r2SCAN+rVV10 gives the reaction GaH(g) → GaH* (adsorption of a growth species) on H-covered AlN(000-1) (H on three top atoms in four, 1.00 nm² cell) (remark: charges from the smooth valence density) a Bader charge of the adsorbed Ga atom of 0.41 e and a Bader charge of the adsorbed H atom of -0.52 e.
r2SCAN with HSE06 band edges + a polaron self-interaction correction predicts that K on Zn's site in ZnInGaO4 (space group R3m) (in the growth that favours it most, with chemical potentials relative to the elements of -2.23 eV for K and -2.18 eV for Zn) (remark: not checked against measurements) has a formation energy with Fermi level at valence band top (charge 0) of 3.54 eV.
PBE0-D3(BJ)/SMD//B3LYP-D4 gives the breaking of the Si-N bond of the SiN_x model cluster Si(NH2)3-NH2 by the HF/H3O⁺ pair in water (1 M pre-complexed etchant, +3 explicit H2O, associative route) (remark: this method missed its lab check; the change with temperature is unreliable; ωB97M-V's Si-N barriers are far below those from measured etch rates) a log10 of the Eyring rate per bond in s⁻¹ (80 °C, 1 mol/L of preassociated etchant) of 7.3.
r2SCAN+rVV10 gives the polar o-phase of HfO2 (Pca2₁) ((001) film, ε_biax = -3%, homogeneous ferroelectric switching, oxygen-crossing path, Pbcm intermediate structure) a mean travel of the anions relative to the cations of 0.671 Å and an effective charge of an anion over its travel of -1.95 e.
HSE06 ΔSCF on r2SCAN+rVV10 geometries predicts that a surface Mg atom (bonded to 5 O, and to O of the adsorbate; 0.1 Å above the adsorbate-free surface's top heavy atom; one of 2 alike) beside intact adsorbed acetylacetone (enol) on clean MgO(100) slab (surface coverage 0.71 nm⁻²) (remark: its calibration, in a metal, may not carry over; at best metastable, as a reacted form is lower) has a core-level Mg 2p3/2 binding energy (from the vacuum level of the adsorbate-free surface, calibrated to one measured line) of 53.78 eV.
harmonic transition-state theory on RPBE//rev-vdW-DF2 gives CH3C(CH3)O(a) → CH3CCH3(a) + O(a) on the W(110) facet a log10 of the forward rate constant in s⁻¹ (200 °C) of 11.6, a log10 of the forward rate constant in s⁻¹ (300 °C) of 11.9, a log10 of the forward rate constant in s⁻¹ (400 °C) of 12.1, a log10 of the backward rate constant in s⁻¹ (300 °C, per site at unit coverages) of 1.8 and a log10 of the reaction probability per collision from the gas (300 °C) of -0.4.
harmonic transition-state theory on r2SCAN+rVV10//rev-vdW-DF2 gives the reaction cyclo[C(CHCH3)CHCHCHCHCH]* → cyclo[C(CHCH2)CHCHCHCHCH]* + H* on Mo(111) (remark: the same calculation in rev-vdW-DF2 missed its lab check on barriers) a log10 of the forward rate constant in s⁻¹ (200 °C) of 10.5, a log10 of the forward rate constant in s⁻¹ (300 °C) of 11.0, a log10 of the forward rate constant in s⁻¹ (400 °C) of 11.3 and a log10 of the backward rate constant in s⁻¹ (300 °C, per site at unit coverages) of 4.8.
r2SCAN predicts that wurtzite GaN with Mg on 25% of the cation sites and Ge on 25% of the cation sites (stress-free, one quasi-random Ga24Mg12Ge12N48 cell, single domain) (remark: the same calculation in r2SCAN+rVV10 missed its lab check) has a piezoelectric constant d33 of 3.7 pm/V, a piezoelectric constant d31 of -1.7 pm/V, a piezoelectric constant d15 of -3.0 pm/V and a piezoelectric constant d33,f of a clamped film (along c) of 2.71 pm/V.
rev-vdW-DF2 gives Al(CH3CH(CH2)CH3)Cp adsorbed on Al-terminated RuAl(100) a shortest bond from adsorbate Al to surface Ru of 2.52 Å, a shortest bond from adsorbate Al to surface Al of 2.54 Å, a shortest bond from adsorbate C to surface Al of 2.22 Å, a longest Al-C bond length within the adsorbate of 2.15 Å and a longest C-C bond length within the adsorbate of 1.61 Å.
PBEsol gives the band of the C-H stretch of CH3 bonded to Ru and Si (the 3rd highest in wavenumber of 3 such; one mode per cell) at the reacting site before the step Cl* + SiMe3* → SiMe3Cl (earlier: SiMe3Cl dissociates at its bond to Cl) on clean Ru(0001) surface (cell area 1.0 nm²) (remark: not checked against measurements) an infrared intensity (per cell, field normal to the surface) of 0.0 km/mol.
LAK + Boltzmann transport with a constant relaxation time gives tetragonal LiPdH (space group P4/mmm, #123) (r2SCAN-optimized geometry) (remark: the same calculation in r2SCAN missed its lab check on Hall coefficients for a constant mean free path; a component's sign depends on the scattering that is assumed) an ordinary weak-field Hall coefficient at 295 K (negative if electron-like) (field along a) of -1.56 ×10⁻¹⁰ m³/C, an ordinary weak-field Hall coefficient at 295 K (negative if electron-like) (field along c) of 3.15 ×10⁻¹⁰ m³/C and an ordinary weak-field Hall coefficient at 295 K (negative if electron-like) (averaged over directions) of 0.007 ×10⁻¹⁰ m³/C.
RPBE//rev-vdW-DF2 predicts that the reaction AlH(CH3)2Cl* + RhCl2* → AlH(CH3)Cl* + Rh(CH3)Cl2* on Al/Rh-terminated RhAl(110) (remark: this method puts whole depositions too far uphill; a bond is so stretched that an adsorbate may be little more than its pieces) has a reaction energy (each species adsorbed separately) of -0.06 eV.